Simulation summary

We ran r²SCAN with a full core hole on an O atom (neighbours Ga at 1.81 Å (which has 3 O), Ga at 1.91 Å (4 O), In at 2.22 Å (5 O); 3.14 Å from the defect) at an O vacancy (charge +2; the missing O was bonded to 1 In and 1 Ga; nearest metals In at 2.4 Å, Ga at 2.5 Å, In at 3.0 Å, Ga at 3.3 Å and Zn at 3.3 Å) in amorphous InGaZnO4 of low density (4.75 g/cm³) (1 eV broadening, energy scale calibrated to ZnO's measured peak) (remark: not checked against measurements; a learned potential made the glass; includes a lasting rearrangement of the glass) and found that its maximum cross-section σ_max of the 1st of 2 O K-edge absorption peaks is 1.43 Mb and its O K-edge XANES peak height (absolute cross section, 2nd of 2 peaks) is 0.74 Mb.